Simulation summary

According to r2SCAN+rVV10, the reaction [C5H8O2]H* + RuO4 → [C5H8O2]ORuO2(OH)* at a full inhibitor layer of pivalic acid (bound by tBuCOOH + OH* → C5H9O2* + H2O; 0.7 per nm²) on methylated amorphous SiO₂ with 2.8 Si-CH₃/nm² and 1.4 OH/nm² (model of SiOCH) (1.45 nm² supercell) (remark: one patch of a glass that a learned potential made; the slab may have a lower form) has a Bader charge of the reacting C atom at the transition state of -0.07 e and a Bader charge of the reacting H atom at the transition state of 0.43 e.

At the r2SCAN+rVV10 level, the reaction Hf(MeCp)2Me(OMe) → C14H19HfO* + H* (by C-H scission; Hf(MeCp)2Me(OMe) = methoxo(methyl)bis(methylcyclopentadienyl)hafnium) at a full inhibitor layer of trimethoxy(propyl)silane (bound by Si(nPr)(OMe)3 → SiC6H15O3* + ½ H2; 1.9 per nm²), less one molecule per cell, on Ru(0001) (clean surface) (1.57 nm² supercell) (remark: an unconfirmed saddle; other bonds change too) shows a Bader charge of the reacting C atom at the transition state of -0.49 e and a Bader charge of the reacting H atom at the transition state of -0.06 e.

According to r2SCAN+rVV10, the reaction Et2S → C4H9S* + H* (by C-H scission, on the surface's metal atoms; Et2S = diethyl sulfide) on bare TiN(100) surface (1.16 nm² supercell) has a Bader charge of the reacting C atom at the transition state of -0.30 e and a Bader charge of the reacting H atom at the transition state of -0.20 e.

According to r2SCAN+rVV10, the reaction MoCp2H2 → C10H11Mo* + H* (by C-H scission; MoCp2H2 = bis(cyclopentadienyl)dihydridomolybdenum) on bare Mo(110) (1.12 nm² cell) has a Bader charge of the reacting C atom at the transition state of -0.46 e and a Bader charge of the reacting H atom at the transition state of -0.20 e.

At the r2SCAN+rVV10 level, the reaction Ru(tmm)(CO)3 → C7H5O3Ru* + H* (by C-H scission; Ru(tmm)(CO)3 = tricarbonyl(trimethylenemethane)ruthenium) at a full inhibitor layer of butanal (bound by butanal → C4H7O* + ½ H2; 4.0 per nm²), less one molecule per cell, on bare W(110) (1.48 nm² cell) (remark: the inhibitors move aside, over an unknown barrier) shows a Bader charge of the reacting C atom at the transition state of -0.58 e and a Bader charge of the reacting H atom at the transition state of -0.13 e.

According to r2SCAN+rVV10, the reaction Hf(NMe2)4 → C8H23HfN4* + H* (by C-H scission; Hf(NMe2)4 = tetrakis(dimethylamido)hafnium) at a full inhibitor layer of bis(dimethylamino)dimethylsilane (bound by SiMe2(NMe2)2 → SiC6H17N2* + ½ H2; 1.2 per nm²) on bare Pt(111) (1.67 nm² cell) (remark: an unconfirmed saddle; other bonds change too) has a Bader charge of the reacting C atom at the transition state of 0.56 e and a Bader charge of the reacting H atom at the transition state of -0.01 e.

According to r2SCAN+rVV10, the reaction C-H* + HfCl4 → C-HfCl3* + HCl (ligand exchange on a hydrogen-ended surface) on diamond(111), with one H on each top C atom (0.88 nm² cell) has a Bader charge of the reacting C atom at the transition state of -0.43 e, a Bader charge of the reacting H atom at the transition state of 0.29 e, a Bader charge of the reacting Hf atom at the transition state of 2.34 e and a Bader charge of the reacting Cl atom at the transition state of -0.36 e.

At the r2SCAN+rVV10 level, the reaction HfCp2Cl2 → C10H9Cl2Hf* + H* (by C-H scission; HfCp2Cl2 = dichlorobis(cyclopentadienyl)hafnium) on bare Cu(111) (0.88 nm² cell) shows a Bader charge of the reacting C atom at the transition state of -0.36 e and a Bader charge of the reacting H atom at the transition state of -0.09 e.